DFT results

Within DFT (r2SCAN), ErPtSi [Pnma] (remark: 4f moments left out) is found to have a magnetic moment per atom of 0.00 μ_B/atom.

Within DFT (r2SCAN), tetragonal Rh2HfSn [I4/mmm] is found to have a mass density of 12.52 g/cm³, a signed distance to the hull of all other phases (positive above) of 3 meV per atom, an E_coh of 5.96 eV per atom and an electronic density of states at the Fermi level N(E_F) of 0.30 per eV per atom.

Cu2BeGeTe4 [I-42m] was studied in r2SCAN+rVV10, where its rigidity modulus equals 29 GPa and its E equals 75 GPa.

hexagonal PrAuPb(0001) surface [P6_3/mmc] was studied in DFT (r2SCAN) (remark: perhaps lowered by a distortion), where its surface energy per unit area equals 0.80 J/m^2.